DFT results

We ran DFT (PBEsol) on AlCo2Ge (P4/mmm, tetragonal) and found that its net magnetic moment is 0.29 μB/atom. When NiPt2Fe (P4/mmm, tetragonal) is calculated with HSE03, the net magnetic moment is 1.41 μB/atom. When PdFe2 (Cmmm, orthorhombic) is calculated with DFT (PBEsol), the net magnetic moment is 1.92 μB/atom. When AlCoIrZr (F-43m, cubic) is calculated with SCAN, the net magnetic moment is 0.25 μB/atom. We ran r²SCAN+D3(BJ) on PtVS2Se2 (P3m1, trigonal) and found that its net magnetic moment is 0.18 μB/atom. When CuNiRhTi (Pmmm, orthorhombic) (using the HfRhNiCu cell parameters) is calculated with DFT (LDA), the net magnetic moment is 0.00 μB/atom. When MnHgSeTe (Cm) is calculated with DFT (r2SCAN), the net magnetic moment is 0.00 μB/atom. We ran DFT (PBEsol) on Sc3CoN (Pm-3m, cubic) and found that its net magnetic moment is 0.06 μB/atom. When MnAg2SbS4 (I-42m, tetragonal) is calculated with DFT (PBEsol), the net magnetic moment is 0.50 μB/atom. When Al3CuFe2 (P4/mmm, tetragonal) (under uniaxial strain of -0.75% in the [110] direction) is calculated with DFT (r2SCAN), the net magnetic moment is 0.01 μB/atom. When rhombohedral lanthanum iron oxide is calculated with r²SCAN-L, the net magnetic moment is 0.80 μB/atom. Measurements on LaFeO3 (orthorhombic perovskite, Pnma) find a saturation moment per atom of 0.0088 μB (single crystal, in a saturating field, weak ferromagnetic moment of canted antiferromagnet, bulk). We ran hybrid DFT (HSE06) on AlCo3Mn2 (Cmmm, orthorhombic) (+1.5% biaxial strain parallel to (100)) and found that its net magnetic moment is 2.10 μB/atom. When V2WS2Se4 (Cm, monoclinic) (using the WMo2S2Se4 cell parameters) is calculated with DFT (PBEsol), the net magnetic moment is 0.14 μB/atom. When Ru2TbB2 (I4/mmm, tetragonal) (using the TbFe2B2 cell parameters) is calculated with hybrid DFT (HSE06), the net magnetic moment is 1.42 μB/atom. When hexagonal close-packed nickel is calculated with r²SCAN+SOC, the net magnetic moment is 0.72 μB/atom. Measurements on Ni (Fm-3m) find a saturation moment per atom of 0.6 μB (bulk value). When PtPd2V (P4/mmm, tetragonal) is calculated with DFT (LDA), the net magnetic moment is 0.29 μB/atom.